Relaxed structures from a DFT study of these cases:
- a Ga vacancy with added 2 H near the interface of Al2SiO5 on GaN(0001)
- a Ga vacancy near the interface of Al2SiO5 on GaN(0001)

They can include metastable forms and reference structures, such as a clean host or a free molecule. Learned potentials proposed many of the starting structures, and made any amorphous part.

A periodic cell (Al30Ga74H6N75O76Si15, charge +6, net moment 1 μB), relaxed in r2SCAN:
276
Lattice="11.4785 0 0 -0.4415 11.47 0 0.5053 -0.5656 23.5528" pbc="T T T"
N 3.614 0.938 0.04
N 4.987 6.29 0.024
N 7.258 8.628 0.037
N 0.5 1.679 0.092
N 2.722 3.978 0.106
N 8.105 5.551 0.082
N 10.301 7.857 0.072
N 0.999 10.143 0.062
N 9.4 10.886 0.086
Ga 8.471 0.711 0.515
Ga 5.407 1.5 0.489
Ga 4.539 4.508 0.544
Ga 3.631 7.545 0.504
Ga 5.864 9.839 0.546
Ga 7.599 3.749 0.575
Ga 1.431 5.314 0.608
Ga 9.904 6.02 0.587
Ga 6.736 6.849 0.579
Ga 2.824 10.567 0.57
Ga 2.271 2.2 0.683
Ga 10.738 3.017 0.681
Ga 0.595 8.345 0.663
Ga 8.957 9.094 0.708
Ga -0.316 11.393 0.724
N 8.492 0.696 2.504
N 5.417 1.465 2.521
N 3.617 7.594 2.548
N 5.867 9.902 2.533
N 2.312 2.202 2.623
N 10.723 2.999 2.628
N 7.62 3.759 2.578
N 4.536 4.497 2.575
N 1.438 5.317 2.602
N 9.85 6.061 2.567
N 6.764 6.843 2.558
N 0.578 8.352 2.627
N 8.965 9.124 2.646
N 2.772 10.643 2.557
N -0.331 11.403 2.657
Ga 4.98 6.322 3.015
Ga 5.859 3.238 3.125
Ga 2.751 4.001 3.13
Ga 8.077 5.567 3.136
Ga 4.1 9.382 3.129
Ga 6.745 0.198 3.159
Ga 3.653 0.938 3.183
Ga 8.951 2.466 3.158
Ga 11.146 4.789 3.201
Ga 1.894 7.081 3.209
Ga 10.28 7.837 3.212
Ga 7.178 8.626 3.17
Ga 1.023 10.148 3.219
Ga 9.373 10.914 3.228
Ga 0.554 1.717 3.256
N 4.986 6.341 5
N 6.753 0.203 5.144
N 8.971 2.47 5.138
N 2.748 4.001 5.138
N 8.071 5.589 5.131
N 4.105 9.405 5.147
N 3.635 0.943 5.173
N 0.574 1.732 5.227
N 11.127 4.79 5.17
N 10.271 7.861 5.19
N 7.166 8.62 5.172
N 1.01 10.167 5.193
N 9.381 10.918 5.198
N 5.853 3.277 5.34
N 1.901 7.084 5.293
Ga 4.473 4.628 5.549
Ga 6.707 6.831 5.642
Ga 3.734 7.613 5.601
Ga 5.389 1.393 5.736
Ga 7.738 3.799 5.679
Ga 1.409 5.234 5.725
Ga 11.588 -0.049 5.828
Ga 8.506 0.714 5.809
Ga 2.34 2.229 5.822
Ga 10.721 3.001 5.799
Ga 9.828 6.081 5.781
Ga 0.533 8.416 5.76
Ga 8.929 9.134 5.788
Ga 5.862 9.904 5.788
Ga 2.768 10.634 5.826
Ga 5.874 3.375 7.589
N 5.383 1.538 7.749
N 7.686 3.801 7.696
N 4.582 4.962 7.675
N 1.421 5.268 7.731
N 9.751 6.076 7.742
N 6.327 6.722 7.705
N 3.967 7.343 7.703
N 11.591 -0.053 7.807
N 8.502 0.731 7.781
N 2.388 2.303 7.821
N 10.726 3.034 7.767
Ga 1.967 7.043 7.816
N 0.626 8.374 7.773
N 8.892 9.095 7.759
N 5.85 9.941 7.766
N 2.806 10.584 7.822
N 4.977 6.326 7.946
Ga 10.263 7.844 8.347
Ga 6.739 0.271 8.415
Ga 3.653 0.949 8.44
Ga 0.554 1.756 8.416
Ga 8.979 2.502 8.39
Ga 11.12 4.819 8.406
Ga 7.972 5.568 8.363
Ga 7.107 8.642 8.414
Ga 9.361 10.899 8.438
Ga 2.777 4.124 8.457
Ga 4.175 9.327 8.482
Ga 1.004 10.177 8.47
H 5.448 3.465 9.578
H 2.62 7.187 9.887
N 10.281 7.857 10.248
N 8.001 5.619 10.296
N 7.136 8.6 10.344
N 6.715 0.279 10.382
N 3.613 0.942 10.433
N 0.516 1.777 10.377
N 8.967 2.562 10.356
N 2.791 4.126 10.401
N 11.208 4.873 10.368
N 4.134 9.344 10.401
N 9.315 10.916 10.417
N 5.731 3.375 10.547
N 0.937 10.222 10.466
Ga 7.602 3.817 10.833
N 2.08 7.191 10.754
Ga 2.289 2.292 10.925
Ga 9.824 6.124 10.913
Ga 0.522 8.403 10.942
Ga 8.484 0.784 11.004
Ga 5.355 1.484 11.005
Ga 10.727 3.099 11.023
O 4.905 6.446 11.011
Ga 8.944 9.078 11.02
Ga 5.881 9.941 10.994
Ga 2.759 10.584 11.042
Ga 11.478 0.024 11.091
Ga 1.473 5.377 11.099
Ga 6.737 6.869 11.064
Ga 4.44 4.649 11.293
Ga 3.67 7.939 11.735
H 8.989 8.746 12.513
O 0.252 7.896 12.642
O 7.472 3.76 12.688
O 9.708 5.628 12.733
O 2.909 9.58 12.677
O 2.192 2.232 12.769
O 5.787 9.815 12.822
O 11.021 0.53 12.92
O 8.266 1.089 12.867
O 5.377 1.736 12.863
O 11.103 3.281 12.911
O 6.959 6.521 12.915
O 4.11 4.211 13.031
O 1.355 5.486 13.006
Al 7.012 2.212 13.449
Al 8.092 5.232 13.442
Al 11.193 4.962 13.518
O 3.931 7.187 13.513
Al 0.597 1.889 13.557
Al 3.738 1.904 13.665
O 3.253 0.313 14.03
Al 9.497 0.362 13.986
Al 5.715 6.974 14.147
Si 0.168 8.479 14.118
O 0.84 9.949 14.138
O 8.172 10.243 14.075
Al 2.352 6.477 14.171
Si 6.517 9.956 14.232
Si 2.478 10.239 14.157
Si 4.298 4.488 14.61
O 10.186 8.193 14.723
O 6.752 8.363 14.794
O 5.569 5.407 14.922
O 1.117 7.439 15.032
O 7.099 2.436 15.103
O 4.016 2.935 15.135
O 8.479 4.887 15.061
Al 8.635 8.824 15.094
O 0.848 1.8 15.216
O 3.026 5.292 15.31
O 11.102 5.265 15.275
O 5.92 10.934 15.322
O 3.132 9.706 15.52
O 9.691 0.879 15.585
Si 9.681 4.839 16.076
Al 1.075 0.764 16.534
Al 11.508 6.776 16.525
Si 6.688 2.501 16.616
O 8.767 9.477 16.614
O 0.671 10.516 16.696
O 10.085 3.402 16.761
O 5.326 1.611 16.904
Al 3.603 2.391 16.914
Al 6.172 -0.09 16.995
O 9.696 6.17 17.04
O 2.789 0.821 17.058
O 1.918 3.431 17.127
Al 2.816 10.488 17.082
Al 9.501 1.466 17.191
Al 2.839 5.033 17.171
O 6.812 3.909 17.314
O 1.471 6.17 17.408
O 7.625 1.366 17.476
O 11.23 8.151 17.54
Al 0.265 3.237 17.613
O 3.892 6.591 17.725
O 4.163 3.901 17.753
O 6.734 6.826 17.816
O 11.388 1.415 17.863
Si 0.464 9.492 17.938
O 6.69 10.129 18.011
O 4.353 10.729 17.97
O 2.104 9.115 18.118
Si 8.3 9.75 18.095
Al 8.45 6.714 18.366
Al 2.389 7.375 18.432
O 9.407 -0.198 18.473
Al 5.691 4.116 18.646
Si 5.315 6.897 18.569
O 11.321 4.128 19.038
O 8.563 8.408 18.95
O 9.205 2.496 19.076
Al 5.364 9.996 19.243
O 11.401 10.311 19.186
Al 10.886 0.238 19.312
O 8.799 5.232 19.303
O 4.892 8.282 19.315
Al 7.607 1.716 19.446
Si 9.786 4.015 19.562
O 5.397 5.589 19.594
O 6.279 2.831 19.673
O 2.081 6.969 20.032
O 6.998 0.177 20.074
O 10.744 0.944 20.966
O 5.321 10.008 21.088
O 10.179 3.707 21.179
O 1.799 -0.361 21.342
O 7.833 2.101 21.306
O 1.479 2.574 21.312
O 2.342 4.741 21.315
O 9.387 7.264 21.327
O 8.017 9.866 21.317
O 4.678 2.681 21.439
O 6.354 7.506 21.357
O 2.914 8.996 21.401
Si 6.319 2.975 21.504
Al 0.496 4.226 21.549
O 6.747 4.522 21.541
Al 5.679 5.882 21.517
O 0.304 6.027 21.477
Si 2.412 6.373 21.484
O 4.055 6.668 21.542
Al 4.603 8.42 21.543
O 0.214 8.669 21.457
Si 6.725 10.796 21.489
Al 9.539 2.117 21.704
Al 7.943 8.146 21.671
Al 0.906 1.009 21.79
Al 3.099 3.233 21.791
Si 1.516 9.589 21.827
Si 10.882 7.317 21.854
H 4.072 0.377 22.571
H 8.555 4.981 22.612
H 9.919 10.247 22.618
N 7.19 -0.337 23.266
N 6.372 2.686 23.426
N 2.316 6.532 23.389
N 9.499 1.936 23.545
N 11.705 4.168 23.507
N 4.641 8.747 23.514

A periodic cell (Al30Ga74H6N75O76Si15, charge +6, net moment 1 μB), relaxed in r2SCAN:
276
Lattice="11.4785 0 0 -0.4415 11.47 0 0.5053 -0.5656 23.5528" pbc="T T T"
N 4.975 6.292 0.006
N 3.59 0.939 0.051
N 0.486 1.68 0.107
N 2.705 3.976 0.1
N 8.085 5.556 0.087
N 10.28 7.853 0.074
N 7.237 8.626 0.067
N 0.983 10.145 0.063
N 9.381 10.886 0.107
Ga 8.45 0.715 0.537
Ga 5.387 1.5 0.495
Ga 3.62 7.541 0.527
Ga 7.58 3.751 0.581
Ga 4.52 4.511 0.553
Ga 1.419 5.312 0.62
Ga 9.88 6.021 0.614
Ga 6.712 6.842 0.612
Ga 5.843 9.845 0.573
Ga 2.804 10.572 0.599
Ga 2.258 2.211 0.71
Ga 10.716 3.017 0.7
Ga 0.579 8.343 0.663
Ga 8.944 9.093 0.73
Ga -0.33 11.394 0.743
N 8.466 0.712 2.525
N 5.396 1.471 2.501
N 3.603 7.597 2.542
N 10.698 3.011 2.645
N 7.598 3.768 2.559
N 4.511 4.51 2.55
N 1.422 5.321 2.599
N 9.824 6.067 2.592
N 6.736 6.844 2.59
N 0.556 8.362 2.618
N 5.844 9.915 2.556
N 2.755 10.65 2.582
N 0.096 -0.058 2.674
N 2.299 2.22 2.651
N 8.948 9.131 2.665
Ga 4.943 6.316 3.059
Ga 6.711 0.221 3.183
Ga 3.648 0.953 3.206
Ga 8.918 2.493 3.185
Ga 5.831 3.25 3.151
Ga 2.747 4.027 3.173
Ga 11.139 4.803 3.222
Ga 8.049 5.555 3.168
Ga 1.875 7.089 3.216
Ga 10.27 7.844 3.233
Ga 7.157 8.634 3.182
Ga 4.078 9.374 3.156
Ga 1.003 10.147 3.24
Ga 9.351 10.928 3.236
Ga 0.536 1.734 3.27
N 4.938 6.339 5.039
N 6.713 0.24 5.178
N 3.634 0.969 5.204
N 0.545 1.76 5.242
N 8.929 2.514 5.171
N 5.819 3.281 5.157
N 2.745 4.044 5.189
N 11.127 4.82 5.191
N 8.024 5.573 5.179
N 1.875 7.103 5.214
N 10.261 7.869 5.213
N 7.145 8.643 5.186
N 4.081 9.389 5.176
N 0.993 10.171 5.217
N 9.36 10.938 5.206
Ga 4.514 4.597 5.646
Ga 6.663 6.849 5.624
Ga 7.592 3.77 5.744
Ga 3.666 7.593 5.672
Ga 11.574 -0.029 5.815
Ga 8.482 0.743 5.799
Ga 5.385 1.51 5.792
Ga 2.322 2.261 5.813
Ga 10.691 3.043 5.803
Ga 1.41 5.31 5.78
Ga 9.795 6.082 5.778
Ga 0.553 8.391 5.799
Ga 8.918 9.148 5.778
Ga 5.832 9.93 5.786
Ga 2.764 10.652 5.818
N 7.573 3.778 7.733
N 4.589 4.983 7.729
N 6.298 6.772 7.707
N 11.575 -0.009 7.806
N 8.493 0.764 7.783
N 5.366 1.599 7.79
N 2.366 2.323 7.824
N 10.705 3.09 7.793
N 1.388 5.328 7.763
N 9.694 6.093 7.765
N 3.919 7.356 7.754
N 0.607 8.386 7.788
N 8.876 9.122 7.761
N 5.834 9.963 7.787
N 2.803 10.592 7.838
N 4.94 6.361 7.992
Ga 7.88 5.579 8.235
Ga 1.922 7.059 8.315
Ga 10.242 7.861 8.313
Ga 6.72 0.309 8.37
Ga 3.642 0.968 8.412
Ga 0.538 1.803 8.401
Ga 8.957 2.549 8.368
Ga 5.807 3.406 8.368
Ga 2.76 4.157 8.405
Ga 11.089 4.879 8.435
Ga 7.095 8.645 8.377
Ga 0.986 10.207 8.404
Ga 9.348 10.932 8.405
Ga 4.161 9.31 8.47
N 7.8 5.609 10.209
N 10.307 7.957 10.223
N 5.756 3.417 10.328
H 8.771 5.885 10.317
N 1.902 7.153 10.285
N 7.162 8.634 10.336
N 6.739 0.354 10.37
N 3.622 0.979 10.424
N 0.513 1.844 10.378
N 8.992 2.619 10.355
N 2.843 4.138 10.369
N 11.234 4.973 10.447
N 4.177 9.392 10.438
N 9.323 10.966 10.398
H 2.872 7.418 10.455
N 0.97 10.321 10.452
Ga 7.568 3.794 10.813
Ga 0.61 8.525 10.815
Ga 5.359 1.592 10.92
Ga 2.301 2.325 10.901
Ga 5.952 10.031 10.88
Ga 8.514 0.844 10.973
Ga 10.735 3.174 11.03
Ga 1.568 5.374 11.029
Ga 8.957 9.144 10.986
Ga 2.789 10.637 11
Ga 11.477 0.088 11.063
O 4.904 6.554 11.134
Ga 6.733 6.934 11.106
Ga 4.519 4.661 11.195
Ga 10.457 6.5 11.386
Ga 4.202 8.314 12.121
O 0.155 7.785 12.484
H 9.018 8.762 12.472
O 7.496 3.753 12.674
O 2.869 9.539 12.681
O 8.258 1.075 12.847
O 5.366 1.733 12.815
O 2.203 2.239 12.754
O 9.818 5.601 12.847
O 5.727 9.547 12.78
O 11.017 0.501 12.917
O 11.137 3.242 12.934
O 4.167 4.281 12.967
O 1.428 5.506 12.968
O 7.045 6.504 12.953
Al 7.003 2.202 13.419
Al 8.16 5.187 13.447
Al 0.618 1.834 13.547
Al 3.73 1.829 13.627
Al 11.324 4.86 13.596
O 4.069 7.229 13.677
O 3.155 0.262 13.98
Al 9.475 0.34 13.966
Si 0.119 8.357 14.025
O 0.772 9.829 14.025
O 8.104 10.203 14.017
Al 2.448 6.455 14.167
Si 6.478 9.853 14.222
Si 2.391 10.192 14.156
Al 5.825 6.853 14.256
Si 4.331 4.423 14.562
O 10.129 8.097 14.592
O 6.779 8.305 14.844
O 5.633 5.273 14.948
O 1.106 7.365 14.921
O 7.098 2.401 15.075
O 4.008 2.879 15.071
O 8.518 4.835 15.068
Al 8.642 8.806 15.065
O 0.857 1.768 15.208
O 3.074 5.245 15.284
O 11.168 5.186 15.329
O 5.839 10.864 15.25
O 3.078 9.671 15.497
O 9.676 0.829 15.571
Si 9.707 4.774 16.094
Al 1.087 0.742 16.536
Al 11.538 6.695 16.541
Si 6.7 2.471 16.594
O 8.836 9.511 16.551
O 0.682 10.492 16.635
O 10.098 3.328 16.745
O 5.331 1.581 16.849
Al 6.191 -0.117 16.949
Al 3.618 2.364 16.889
O 2.805 0.793 17.043
O 9.731 6.115 17.04
O 1.937 3.409 17.114
Al 2.838 10.466 17.076
Al 9.505 1.416 17.191
Al 2.881 5.007 17.158
O 6.843 3.869 17.307
O 7.62 1.316 17.441
O 1.525 6.163 17.384
O 11.238 8.136 17.427
Al 0.283 3.194 17.611
O 4.198 3.87 17.714
O 3.928 6.563 17.694
O 6.768 6.795 17.771
O 11.413 1.379 17.862
Si 0.472 9.462 17.874
O 6.722 10.097 17.938
O 4.384 10.703 17.934
Si 8.335 9.738 18.037
O 2.11 9.089 18.08
O 9.428 -0.213 18.446
Al 8.471 6.683 18.36
Al 2.448 7.363 18.433
Si 5.353 6.879 18.54
Al 5.716 4.093 18.639
O 8.61 8.391 18.87
O 11.305 4.115 18.996
O 9.193 2.463 19.051
O 11.401 10.263 19.127
O 4.924 8.276 19.239
Al 5.414 9.988 19.222
Al 10.903 0.196 19.32
O 8.796 5.199 19.29
Al 7.597 1.683 19.447
Si 9.783 3.98 19.548
O 5.423 5.578 19.566
O 6.266 2.792 19.656
O 7 0.118 20.031
O 2.07 6.95 20.015
O 10.734 0.918 20.961
O 5.31 9.987 21.072
O 10.177 3.673 21.159
O 1.762 -0.373 21.326
O 7.817 2.058 21.292
O 1.458 2.57 21.318
O 2.323 4.737 21.315
O 9.363 7.265 21.321
O 8.005 9.842 21.311
O 4.658 2.676 21.418
O 6.341 7.505 21.357
O 2.894 8.983 21.394
Si 6.3 2.958 21.513
O 6.736 4.504 21.514
Al 5.675 5.876 21.53
O 0.271 6.016 21.465
Si 2.409 6.37 21.48
O 4.05 6.666 21.512
O 0.197 8.658 21.458
Si 6.714 10.773 21.489
Al 0.48 4.224 21.582
Al 4.584 8.423 21.585
Al 9.525 2.092 21.708
Al 7.923 8.133 21.717
Al 0.893 1.004 21.807
Al 3.082 3.229 21.794
Si 1.497 9.582 21.831
Si 10.858 7.309 21.858
H 4.035 0.376 22.582
H 8.537 4.998 22.618
H 9.9 10.248 22.639
N 7.173 -0.343 23.259
N 6.355 2.684 23.41
N 2.305 6.533 23.379
N 9.483 1.933 23.545
N 11.683 4.17 23.521
N 4.622 8.751 23.526

A periodic cell (Al30Ga74H6N75O76Si15, charge +5), relaxed in r2SCAN:
276
Lattice="11.4785 0 0 -0.4415 11.47 0 0.5053 -0.5656 23.5528" pbc="T T T"
N 7.29 8.607 0.019
N 3.626 0.929 0.066
N 0.508 1.673 0.102
N 2.732 3.957 0.107
N 8.127 5.534 0.061
N 10.334 7.838 0.067
N 1.038 10.133 0.069
N 9.43 10.874 0.097
Ga 8.505 0.71 0.531
Ga 5.428 1.469 0.508
Ga 3.615 7.58 0.542
Ga 7.607 3.732 0.583
Ga 4.529 4.44 0.603
Ga 1.459 5.298 0.643
Ga 9.924 6.008 0.626
N 4.991 6.286 0.566
Ga 6.805 6.846 0.606
Ga 5.919 9.837 0.587
Ga 2.842 10.581 0.638
Ga 2.28 2.188 0.721
Ga 10.744 3.008 0.704
Ga 0.617 8.338 0.686
Ga 8.99 9.081 0.721
Ga -0.288 11.382 0.743
N 8.509 0.687 2.517
N 5.437 1.431 2.505
N 10.728 2.986 2.647
N 7.635 3.741 2.553
N 4.526 4.425 2.642
N 1.457 5.297 2.607
N 9.871 6.039 2.592
Ga 4.982 6.297 2.596
N 6.835 6.831 2.641
N 3.592 7.625 2.614
N 0.579 8.339 2.625
N 5.89 9.88 2.559
N 2.785 10.634 2.6
N 2.318 2.189 2.654
N 8.99 9.108 2.651
N -0.31 11.379 2.67
Ga 6.756 0.187 3.191
Ga 3.679 0.935 3.221
Ga 8.949 2.463 3.198
Ga 5.882 3.2 3.179
Ga 2.754 3.988 3.211
Ga 11.178 4.772 3.245
Ga 8.104 5.515 3.193
Ga 7.21 8.617 3.213
Ga 4.117 9.371 3.194
Ga 9.39 10.899 3.246
Ga 0.56 1.694 3.279
Ga 1.887 7.066 3.252
Ga 10.3 7.821 3.252
Ga 1.033 10.116 3.264
N 6.751 0.187 5.171
N 3.66 0.936 5.203
N 0.563 1.694 5.238
N 8.952 2.463 5.173
N 5.881 3.206 5.169
N 2.738 3.986 5.202
N 11.171 4.769 5.208
N 8.097 5.511 5.182
N 1.874 7.061 5.224
N 10.293 7.83 5.224
N 7.199 8.625 5.197
N 4.109 9.382 5.188
N 1.015 10.115 5.231
N 9.391 10.892 5.212
N 4.982 6.293 5.278
Ga 4.519 4.442 5.62
Ga 6.81 6.828 5.625
Ga 3.623 7.62 5.674
Ga 8.511 0.69 5.823
Ga 5.422 1.437 5.812
Ga 2.328 2.198 5.833
Ga 10.716 2.98 5.808
Ga 7.638 3.728 5.791
Ga 1.443 5.279 5.835
Ga 9.854 6.042 5.814
Ga 8.967 9.111 5.829
Ga 5.866 9.888 5.814
Ga 2.772 10.629 5.846
Ga 11.597 -0.089 5.85
Ga 0.573 8.345 5.866
H 5 6.267 6.293
N 4.59 4.83 7.723
N 6.424 6.732 7.727
N 3.896 7.346 7.744
N 11.587 -0.102 7.827
N 8.504 0.687 7.794
N 5.389 1.522 7.783
N 2.364 2.245 7.818
N 10.718 2.99 7.771
N 7.616 3.738 7.762
N 1.432 5.296 7.798
N 9.771 6.051 7.777
N 0.647 8.311 7.847
N 8.915 9.051 7.803
N 5.849 9.902 7.78
N 2.791 10.553 7.832
N 4.965 6.309 8.124
Ga 7.991 5.523 8.347
Ga 6.73 0.227 8.41
Ga 3.654 0.909 8.428
Ga 0.544 1.706 8.414
Ga 8.968 2.469 8.392
Ga 5.841 3.323 8.372
Ga 2.762 4.068 8.42
Ga 11.134 4.77 8.398
Ga 10.299 7.813 8.415
Ga 7.113 8.599 8.411
Ga 1.975 7.014 8.474
Ga 4.154 9.293 8.46
Ga 0.998 10.122 8.501
Ga 9.36 10.861 8.457
H 4.959 6.298 9.181
N 5.788 3.292 10.316
N 8.028 5.558 10.289
N 7.123 8.574 10.347
N 6.706 0.219 10.375
N 3.617 0.903 10.404
N 0.502 1.706 10.377
N 8.961 2.503 10.361
N 2.764 4.031 10.369
N 11.18 4.786 10.357
N 2.006 7.07 10.434
N 10.311 7.811 10.362
N 4.11 9.285 10.396
N 9.307 10.864 10.44
N 0.94 10.156 10.505
Ga 7.591 3.759 10.822
O 4.964 6.285 10.767
Ga 5.364 1.472 10.936
Ga 2.276 2.215 10.898
Ga 9.825 6.042 10.898
Ga 8.464 0.733 10.996
Ga 10.714 3.022 11.012
Ga 1.454 5.304 11.013
Ga 6.8 6.829 11.006
Ga 0.59 8.316 11
Ga 8.926 9.041 11.046
Ga 5.846 9.901 11.005
Ga 11.478 -0.041 11.098
Ga 4.483 4.45 11.123
Ga 2.764 10.576 11.074
Ga 3.647 7.657 11.314
H 8.891 8.688 12.534
O 7.436 3.777 12.681
O 9.693 5.617 12.74
O 5.355 1.746 12.816
O 2.183 2.121 12.754
O 6.912 6.535 12.842
O 0.873 7.99 12.809
O 5.786 9.902 12.82
O 3.031 10.037 12.787
O 10.998 0.493 12.923
O 8.248 1.107 12.851
O 11.08 3.219 12.909
O 4.11 4.196 12.905
O 1.274 5.458 12.908
O 3.846 7.233 13.203
Al 6.982 2.218 13.414
Al 8.047 5.259 13.413
Al 11.17 4.898 13.488
Al 0.584 1.837 13.557
Al 3.754 2.001 13.655
Al 2.173 6.689 13.925
Al 9.471 0.384 13.969
Al 5.629 7.081 13.986
O 8.141 10.285 14.06
Si 0.302 8.656 14.194
Si 6.494 10 14.232
O 0.899 10.15 14.23
Si 2.552 10.492 14.258
O 3.284 0.578 14.479
Si 4.187 4.631 14.464
O 10.229 8.415 14.494
O 6.713 8.386 14.713
O 5.445 5.555 14.813
Al 8.641 8.851 14.993
O 7.107 2.443 15.07
O 3.989 3.103 15.086
O 8.413 5 15.055
O 2.896 5.446 15.103
O 0.726 1.788 15.236
O 11.089 5.266 15.233
O 1.082 7.531 15.152
O 5.924 10.944 15.366
O 9.618 0.846 15.588
O 3.147 9.781 15.58
Si 9.656 4.877 16.016
Al 1.042 0.761 16.546
Si 6.643 2.519 16.562
Al 11.534 6.804 16.573
O 8.665 9.335 16.586
O 9.998 3.409 16.661
O 5.264 1.651 16.833
Al 3.521 2.433 16.806
O 0.692 10.519 16.77
O 1.847 3.498 16.919
Al 6.138 -0.031 17.017
Al 2.775 5.079 16.981
O 9.725 6.201 16.999
Al 2.766 10.548 17.13
O 2.717 0.89 17.167
Al 9.444 1.457 17.177
O 6.725 3.936 17.253
Al 11.688 3.25 17.439
O 1.483 6.209 17.444
O 7.559 1.411 17.493
O 3.912 6.608 17.484
O 6.8 6.881 17.625
O 11.19 8.179 17.584
O 4.04 3.928 17.701
O 11.342 1.443 17.834
Si 0.464 9.492 18.011
O 4.325 10.783 18
Si 8.278 9.744 18.064
O 6.678 10.201 18.075
O 2.105 9.119 18.173
Al 8.48 6.754 18.291
Si 5.342 6.914 18.269
O 9.434 -0.217 18.368
Al 2.493 7.384 18.414
Al 5.572 4.07 18.546
O 11.295 4.191 18.844
O 9.202 2.55 19.036
O 8.532 8.421 18.961
O 4.852 8.211 19.108
Al 5.295 9.883 19.161
O 11.384 10.339 19.234
Al 10.857 0.268 19.289
O 8.792 5.275 19.272
O 5.411 5.64 19.354
Al 7.596 1.887 19.491
Si 9.823 4.069 19.488
O 6.19 2.909 19.676
O 2.252 6.947 20.023
O 7.295 0.36 20.266
O 10.726 0.988 20.942
O 5.44 10.006 20.964
O 10.281 3.758 21.096
Al 5.649 6.014 21.079
O 7.86 2.494 21.293
O 1.482 2.576 21.328
O 2.437 4.716 21.323
O 9.465 7.23 21.311
O 6.401 7.556 21.276
O 8.115 9.835 21.348
O 1.794 -0.353 21.36
O 0.302 8.642 21.448
O 2.991 9.077 21.381
O 4.655 2.473 21.465
O 0.436 6.04 21.47
Si 2.451 6.348 21.499
Si 6.84 10.788 21.489
Si 6.23 3.006 21.566
Al 0.557 4.222 21.594
O 4.126 6.699 21.624
Al 9.548 2.206 21.68
O 6.333 4.608 21.684
Al 8.017 8.123 21.655
Al 4.641 8.497 21.655
Al 0.886 1.011 21.797
Al 3.127 3.174 21.805
Si 1.568 9.606 21.841
Si 10.954 7.305 21.86
H 4.075 0.378 22.598
H 8.617 4.992 22.591
H 9.935 10.241 22.629
N 7.227 -0.363 23.268
N 6.371 2.668 23.437
N 2.344 6.528 23.394
N 9.513 1.936 23.515
N 11.725 4.165 23.518
N 4.681 8.775 23.546
